At the r²SCAN+rVV10 level, a free-standing (111) film of 5 cation layers cut from polar orthorhombic (Pca21) HfO2 (polar axis c, with 1 H2O taken up on each face per 45 Å² cell) (remark: not checked against measurements; sensitive to the arrangement of H; the k-mesh can miss a band edge) shows an IP of the P+ surface of 5.23 eV, an ionisation potential at the negatively polarised face of 7.28 eV, an Eea (positively polarised face) of 1.87 eV, an electron affinity of the negative polar surface of 3.92 eV and a calculated band gap Eg (counting any surface states) of 3.4 eV.
According to HSE06 on r²SCAN+rVV10 geometries, an unsupported 8-cation-layer Hf0.5Zr0.5O2 (110) slab cleaved from the monoclinic P21/c phase (Hf and Zr in alternate planes, in-plane lattice relaxed, with areas as cut, bare) (remark: not checked against measurements; the k-mesh can miss a band edge) has an average ionization potential of the two surfaces of 6.76 eV, a mean electron affinity of the two faces of 1.56 eV and a calculated band gap Eg (counting any surface states) of 5.2 eV.
At the one-shot HSE06 on r²SCAN+rVV10 orbitals and geometries level, a freestanding ZrO2 membrane with (111) faces and 5 cation layers, derived from the polar oIII polymorph (Pca2_1) (polar axis c, with 1 × (O replaced by 2 Cl) on each face per 46 Å² cell) (remark: this method missed its lab check; it may have no barrier to the lower form; only metastable; the k-mesh can miss a band edge) shows an IP (bulk VBM, P⁺ surface) of 8.02 eV and an ionization energy from the bulk VBM at the negative polar surface of 9.62 eV.